First-principles data

At the MACE-MPA-0 (machine-learned potential) level, AuMoZr2 (P4/mmm, No. 123) (remark: without LO-TO splitting) shows a highest-frequency Γ mode without LO–TO splitting of 172 cm⁻¹.
According to SevenNet-0+D3(BJ) (machine-learned potential), AlNaS2 (P-3m1, No. 164) (remark: without LO-TO splitting) has a highest-frequency Γ mode without LO–TO splitting of 447 cm⁻¹.
According to PET-OMat-S (machine-learned potential), Cu4Nb (I4/m, No. 87) (remark: without LO-TO splitting) has a highest-frequency Γ mode without LO–TO splitting of 237 cm⁻¹.
According to PET-OMAD-S (machine-learned potential), La4As2SbBi (P2/m) (remark: without LO-TO splitting) has a highest-frequency Γ mode without LO–TO splitting of 140 cm⁻¹.
According to MACE-MPA-0 (machine-learned potential), NiRu3WSi5 (P4mm, No. 99) (remark: without LO-TO splitting) has a highest-frequency Γ mode without LO–TO splitting of 372 cm⁻¹.
According to SevenNet-0 (machine-learned potential), Ga5IrU (P4/mmm, No. 123) (+1% uniaxial strain along [100]) (remark: without LO-TO splitting) has a highest-frequency Γ mode without LO–TO splitting of 218 cm⁻¹.
According to PET-OMat-S (machine-learned potential), ReNiS4 (Cmmm, No. 65) (remark: without LO-TO splitting) has a highest-frequency Γ mode without LO–TO splitting of 411 cm⁻¹.
At the MACE-MPA-0 (machine-learned potential) level, Ga2Sc3In2P7 (I4mm, No. 107) (remark: without LO-TO splitting) shows a highest-frequency Γ mode without LO–TO splitting of 282 cm⁻¹.
At the SevenNet-0 (machine-learned potential) level, Ni3RuCaO8 (R-3m, No. 166) (remark: without LO-TO splitting) shows a highest-frequency Γ mode without LO–TO splitting of 528 cm⁻¹.
At the SevenNet-0 (machine-learned potential) level, Ni3Nb (R-3m, No. 166) (remark: without LO-TO splitting) shows a highest-frequency Γ mode without LO–TO splitting of 253 cm⁻¹.
According to PBEsol, Cd4ZnS5 (I-4m2) (remark: without LO-TO splitting) has a highest-frequency Γ mode without LO–TO splitting of 302 cm⁻¹.
At the rVV10 level, C16H30Si2 (P-1) (at 2 GPa) (remark: without LO-TO splitting) shows a highest-frequency Γ mode without LO–TO splitting of 3067 cm⁻¹.
According to SevenNet-0 (machine-learned potential), Y6As5S (C2/m, No. 12) (remark: without LO-TO splitting) has a highest-frequency Γ mode without LO–TO splitting of 193 cm⁻¹.
According to PBEsol, C4H7I2NS2 (Cc, No. 9) (+2.4% uniaxial strain along [010], other dimensions held) (remark: without LO-TO splitting) has a highest-frequency Γ mode without LO–TO splitting of 3056 cm⁻¹.
At the GAM level, Ni3Mo (Pm-3n, No. 223) (remark: without LO-TO splitting) shows a highest-frequency Γ mode without LO–TO splitting of 398 cm⁻¹.
According to MACE-MPA-0+D3(BJ) (machine-learned potential), SrNiSO6 (P312) (remark: without LO-TO splitting) has a highest-frequency Γ mode without LO–TO splitting of 719 cm⁻¹.